Calculated properties

Compound & Space group & Theory & Formation energy [eV per atom] \\
\hline
lithium nickel iron oxide (Li4Ni3Fe4O11) & C2/m & r²SCAN+U & -1.74 \\